## GeSSe in P3m1
r2SCAN+rVV10 results
remark: doubtful: it includes the strain energy of another functional's geometry
ΔE_f: -0.23 eV per atom

## monoclinic Ga7 P4 Sb3 in Cm, No. 8, Cm configuration, 57% heteroatomic pairs
PBEsol results
remark: doubtful: it includes the strain energy of another functional's geometry
ΔE_f: -0.23 eV per atom

## triclinic Ba2 Co2 Cr1 F12 in P-1, No. 2
PBE+U results
ΔE_f: -3.17 eV per atom

## tetragonal N5 Ta4 in I4/m, No. 87
PBEsol results
ΔE_f: -1.29 eV per atom

## tetragonal Ba2 F3 N3 Ti2 in P-4m2, No. 115
PET-MAD-S 1.6+D3(BJ) (machine-learned potential) results
ΔE_f: -2.56 eV per atom

## rhombohedral Ga1 In1 O3 in R-3, No. 148
MACE-MPA-0+D3(BJ) (machine-learned potential) results
ΔE_f: -1.92 eV per atom

## cubic Au1 Cl6 Cs1 In1 Rb1 in F-43m, No. 216
PET-MAD-S 1.6 (machine-learned potential) results
ΔE_f: -1.52 eV per atom

## rhombohedral Al1 Ge1 O1 Sc1 in R-3m, No. 166
r2SCAN results
ΔE_f: -1.65 eV per atom

## rhombohedral Co2 La3 in R-3, No. 148
LAK results
remark: doubtful: it includes the strain energy of another functional's geometry
ΔE_f: 0.26 eV per atom

## Zr4CoAu in I422
MACE-MPA-0 (machine-learned potential) results
ΔE_f: -0.28 eV per atom

## orthorhombic Nb1 Si2 Zr1 in Pmc21, No. 26
PET-OMat-S (machine-learned potential) results
ΔE_f: -0.75 eV per atom

## rhombohedral Al2 As5 B3 in R3m, No. 160
PBEsol results
ΔE_f: 0.04 eV per atom

## TlSe-type InTlTe2 in I4/mcm
WC results
remark: doubtful: it includes the strain energy of another functional's geometry
ΔE_f: -0.34 eV per atom

## tetragonal Cl2 Ga2 Mg3 O5 in I4/mmm, No. 139
PBE+D3(BJ) results
ΔE_f: -1.86 eV per atom

## YInP2 in P4/mmm
SevenNet-l3i5 (machine-learned potential) results
ΔE_f: -0.77 eV per atom

## trigonal Ge2 In1 Sb1 Te5 in P3m1, No. 156
PBE+SOC results
remark: doubtful: it includes the strain energy of another functional's geometry
ΔE_f: -0.15 eV per atom

## tetragonal AlTaO4 (aluminium tantalate) in P-4m2, No. 115
SevenNet-0 (machine-learned potential) results
ΔE_f: -2.72 eV per atom

## orthorhombic Ga1 O3 Sc1 in Pnma, No. 62
PBEsol results
ΔE_f: -2.75 eV per atom

## tetragonal Co1 Fe2 Ni1 in P4/mmm, No. 123
WC results
remark: doubtful: it includes the strain energy of another functional's geometry
ΔE_f: 0.04 eV per atom

## tetragonal Al2 Ba1 O6 Ti1 in P4/mmm, No. 123
PW91 results
ΔE_f: -2.66 eV per atom

## trigonal Cd1 Ge1 O3 Zn1 in P3m1, No. 156
PBEsol results
ΔE_f: -1.05 eV per atom

## monoclinic Al5 As1 N2 P2 in Cm, No. 8
MACE-MPA-0 (machine-learned potential) results
ΔE_f: -0.75 eV per atom

## tetragonal HfGeO4 (hafnium germanate) in P-4m2, No. 115
PBEsol results
ΔE_f: -2.43 eV per atom

## orthorhombic C6 Eu3 Rh8 in Fmmm, No. 69
PBE+U results
ΔE_f: 0.09 eV per atom

## tetragonal ordered SrHf0.5Zr0.5O3 in P4/mmm, No. 123
PBEsol results
ΔE_f: -3.42 eV per atom

## tetragonal Hf1 O6 Pb1 Sr1 Zr1 in I-4, No. 82
WC results
remark: doubtful: it includes the strain energy of another functional's geometry
ΔE_f: -2.97 eV per atom

## Li3LaPAs in P3m1
PBE results
ΔE_f: -1.03 eV per atom

## monoclinic Al1 B5 N3 Sb3 in C2, No. 5
PET-OMat-S+D3(BJ) (machine-learned potential) results
ΔE_f: 0.19 eV per atom

## Sb4S3Te3 in C2/m
LDA results
ΔE_f: -0.16 eV per atom

## trigonal Ta1 Ti1 W1 in P3m1, No. 156
PBEsol results
remark: doubtful: it includes the strain energy of another functional's geometry
ΔE_f: 0.32 eV per atom

## Tl2Ga2Se3Te in P3m1
PET-OMAD-S+D3(BJ) (machine-learned potential) results
ΔE_f: -0.22 eV per atom

## tetragonal As2 Ge2 O2 Zn3 in I4/mmm, No. 139
r2SCAN results
ΔE_f: -0.33 eV per atom